First-principles data

Task: estimate the AK13 result for BaMnSO in No. 11 (ε_biax = +1% in the (010) plane).
Answer: maximum site-projected spin moment 4.339 μ_B